single Rh adatom on Rh(111) with a 3:1 Rh:Mg mixed surface layer by transition-state theory on RPBE with PBEsol's prefactor (remark: not checked against measurements; the added element's arrangement is assumed) -> rate per path of hopping in the easiest direction (25 °C) 0.23 s⁻¹, rate per path of hopping in the easiest direction (100 °C) 95 s⁻¹, rate per path of hopping in the easiest direction (250 °C) 91000 s⁻¹, rate per path of hopping in the easiest direction (400 °C) 4.1e+06 s⁻¹
4H-SiC, N–O defect pair (N_{C}–O_{i}), 4H polytype, charge 0, spin 1/2, on the quasi-cubic site of C, about Cs symmetry, nucleus: C with 4 Si at 1.88 to 1.91 Å, 3.51 Å from the atom with the most spin, mean of 2 alike by r2SCAN on HSE06 geometries (remark: this charge is never the stable one; in a test radical the isotropic part was over 25% off the all-electron value) -> isotropic ¹³C hyperfine coupling a 18.0 MHz, axial ¹³C hyperfine coupling b (A∥ = a + 2b) 0.24 MHz
amorphous In-Ga-Zn oxide (In:Ga:Zn = 3:2:1), Ga atom (bonded to 4 O; 2.84 Å from the defect) at an O vacancy (charge +2; the missing O was bonded to 2 In, 1 Ga and 1 Zn; nearest metals Zn at 2.5 Å, In at 2.8 Å, Ga at 2.8 Å, In at 3.3 Å and In at 3.5 Å) by LAK on r2SCAN geometries (remark: such values missed their lab check; a learned potential made the glass; includes a lasting rearrangement of the glass; the sign means little, as η is near 1) -> quadrupole coupling C_Q of ⁷¹Ga 33.2 MHz
amorphous InGaZnO_x (In/Ga/Zn molar ratio 1/1/2), metal with a share of the trapped electrons at an O vacancy (charge 0) by LAK ΔSCF on r2SCAN geometries (remark: not checked against measurements; a learned potential made the glass; some sites may ionize in a larger cell; some sites aren't minima in HSE06; some sites include a lasting rearrangement of the glass) -> core-level In 3d binding-energy shift (relative to its element's mean in the defect-free film, mean over 12 sites where that is In) -0.31 eV, core-level In 3d binding-energy shift (relative to its element's mean in the defect-free film, lowest of 12 sites where that is In) -0.82 eV, core-level In 3d binding-energy shift (relative to its element's mean in the defect-free film, highest of 12 sites where that is In) -0.10 eV, scatter (1σ) of the core-level In 3d binding-energy shift (over 12 sites where that is In) 0.23 eV